Simulation summary

* Ti₂TaO₃(112̄0) surface [No. 189]: r2SCAN E_surf 1.37 J/m2